When the lanthanum oxide LaO2 in C2/m is calculated with r²SCAN (remark: without LO-TO splitting), the highest-frequency Γ mode without LO–TO splitting is 870 cm^-1.
We ran PBEsol on the magnesium yttrium platinum germanide MgYPtGe2 in I-4m2 and found that its min. optical phonon freq. at Γ (imag. as negative) is 81.44 cm^-1.
We ran PBEsol on MnFeNi10 in C2/m and found that its electronic DOS in a window of about ±0.4 eV centered on the Fermi energy is 1.134 states/eV per atom, its spin polarization near EF is -34.62 %, its isotropic shear modulus μ (Hill approximation) is 110.2 GPa, its modulus of elasticity (Hill average) is 283.6 GPa, its largest atomic spin magnetic moment is 3.035 Bohr magnetons and its polycrystalline Poisson's ratio ν (Hill average) is 0.287.
We ran PBEsol on HSE06 bands + SOC on ordered AlSe0.5S0.5 in R3m and found that its isotropic average of the electron mobility at T = 300 K is 122.0 cm²/Vs, its 300 K electron mobility parallel to the basal plane is 129.5 cm²/Vs, its μe,∥c (300 K) is 106.8 cm²/Vs, its μh (300 K, directional average) is 37.66 cm²/Vs, its μh (⊥ c, 300 K) is 6.940 cm²/Vs and its hole drift mobility μp (∥ c, T = 300 K) is 99.09 cm²/Vs.
When intermetallic Ti6PtPd in Pm-3 is calculated with WC, the electronic DOS in a window of about ±0.2 eV centered on the Fermi energy is 1.323 states/eV per atom.
When Nb4Rh4Ga2BiSb in I-4 is calculated with HSEsol (remark: doubtful), the CBM effective mass is 0.25 m0.
We ran PBEsol on Al4NAs2P in I-4 and found that its bulk modulus is 97 GPa.
We ran HSE06 on Sc3InY2N6 in P3m1 and found that its calculated min. direct gap is 2.076 eV.
We ran HSE06 on lunar caustic in R-3c (+3% [0001]/[11-20] shear strain) and found that its calculated min. direct gap is 3.449 eV.
When YScAlN3 in P3m1 (+2% uniaxial strain along [0001], other dimensions held) is calculated with PBEsol, the calculated band-gap energy is 0.30 eV.
We ran r2SCAN+rVV10 on Mn3Si2Al in Cmmm (fixed Mn3Ga2Al cell) and found that its electronic DOS in a window of about ±0.2 eV centered on the Fermi energy is 0.611 states/eV per atom, its spin polarization near EF is 4.98 % and its largest atomic spin magnetic moment is 2.810 Bohr magnetons.
When intermetallic MgWRh2 in P4/mmm (+1.5% biaxial strain parallel to (100)) is calculated with HSE06, the volume per atom is 14.9 A^3/atom.
We ran PBEsol on the tantalum selenide Ta2Se3 in P21/m (-2.4% biaxial strain parallel to (100)) and found that its min. optical phonon freq. at Γ (imag. as negative) is 83.14 cm^-1.
When Ta2Nb2W4B3C in Cm is calculated with PBEsol, the vL (polycrystal) is 5.570 km s⁻¹, the polycrystalline shear wave velocity is 2.988 km s⁻¹ and the Debye temperature from elastic wave velocities is 418.5 K.
We ran r²SCAN on intermetallic MoAl5 in P6322 and found that its bulk modulus is 134 GPa.
We ran PBEsol on intermetallic Mo2Ru3Al in P4/mmm and found that its bulk modulus is 272 GPa.